1. wurtzite ZnO, +1% uniaxial strain parallel to [11̄00]: r²SCAN ΔE vs. the undeformed cell 0.441 meV atom⁻¹, uniaxial stress (tension positive) 1.208 GPa
2. yttrium zirconium scandium phosphide Y₂ZrScP₂ [Immm, No. 71], +1.6% (001) biaxial strain, out-of-plane dimension fixed: PET-OMAD-S (machine-learned potential) ΔE vs. the undeformed cell 7.023 meV atom⁻¹, mean in-plane stress σ_∥ (positive = tensile) 3.336 GPa
3. magnesium zinc oxide Mg₂ZnO₃ [I4/mmm, No. 139], -1.2% uniaxial strain parallel to [110]: AM05 ΔE vs. the undeformed cell 1.052 meV atom⁻¹, uniaxial stress (tension positive) -3.037 GPa
4. Si [Ia3̄, No. 206], -2% (001) biaxial strain: GAM ΔE vs. the undeformed cell 10.31 meV atom⁻¹, mean in-plane stress σ_∥ (positive = tensile) -4.413 GPa
5. scandium gallium aluminum nitride ScGaAlN₃ [Imm2, No. 44], +1.5% uniaxial strain parallel to [010]: SCAN+rVV10 ΔE vs. the undeformed cell 1.956 meV atom⁻¹, uniaxial stress (tension positive) 3.770 GPa
6. TaRuSb [F-43m], +3.6% uniaxial strain along [001], other dimensions held: GGA-PBEsol ΔE vs. the undeformed cell 20.41 meV atom⁻¹, uniaxial stress (tension positive) 9.404 GPa
7. gallium aluminum nitride GaAl₂N₃ [Imm2, No. 44], -0.75% uniaxial strain parallel to [001]: MACE-MPA-0 (machine-learned potential) ΔE vs. the undeformed cell 0.320 meV atom⁻¹, uniaxial stress (tension positive) -1.237 GPa
8. Al2 As4 Ga5 Sb3 [R3m, No. 160], -0.5% (101̄0) biaxial strain: SevenNet-0 (machine-learned potential) ΔE vs. the undeformed cell 0.336 meV atom⁻¹, mean in-plane stress σ_∥ (positive = tensile) -0.412 GPa
9. Cd2 Mg1 O3 S1 Zn1 [Pm, No. 6], ε = +1.6% along [010], all other strain components zero: GGA-PBEsol ΔE vs. the undeformed cell 1.665 meV atom⁻¹, uniaxial stress (tension positive) 2.124 GPa
10. diamond (C), +1.2% uniaxial strain parallel to [111]: GFN1-xTB (tight binding) ΔE vs. the undeformed cell 3.173 meV atom⁻¹, uniaxial stress (tension positive) 15.12 GPa
11. Ca1 Cl1 O2 Sb1 [P2₁/m, No. 11], +1% (001) biaxial strain: r²SCAN ΔE vs. the undeformed cell 1.064 meV atom⁻¹, mean in-plane stress σ_∥ (positive = tensile) 0.886 GPa
12. Li2O [Pnma], +2.4% biaxial strain in the (001) plane: vdW-DF3-opt1 ΔE vs. the undeformed cell 4.695 meV atom⁻¹, mean in-plane stress σ_∥ (positive = tensile) 3.999 GPa
13. cesium calcium iodide Cs₂CaI₄ [I4/mmm, No. 139], +1.6% (001) biaxial strain, out-of-plane dimension fixed: PET-MAD-S 1.6 (machine-learned potential) ΔE vs. the undeformed cell 2.352 meV atom⁻¹, mean in-plane stress σ_∥ (positive = tensile) 0.434 GPa
14. hafnium gallium nitride Hf₂GaN [P6₃/mmc, No. 194], +1.5% uniaxial strain parallel to [11̄00]: HISS ΔE vs. the undeformed cell 2.956 meV atom⁻¹, uniaxial stress (tension positive) 4.088 GPa
15. Al3 As2 P1 [Imm2, No. 44], +3% (001) biaxial strain: PET-OMat-S (machine-learned potential) ΔE vs. the undeformed cell 13.62 meV atom⁻¹, mean in-plane stress σ_∥ (positive = tensile) 3.150 GPa
16. Bi2S2Se [R-3m], +0.8% uniaxial strain along [1-100]: rVV10 ΔE vs. the undeformed cell 0.336 meV atom⁻¹, uniaxial stress (tension positive) 0.489 GPa